First-principles data

Formula & Functional & Remark & Reaction threshold energy from thermochemistry at 0 K [eV] \\
\hline
gas-phase ion-pair formation e⁻ + Bi(NMe2) → Bi⁺ + NMe2⁻ + e⁻ & PBE0-D3(BJ)//ωB97X-D3(BJ) & not checked against measurements; a ground state's spin is unsure; an atom's spin-orbit lowering may be too small & 8.50 \\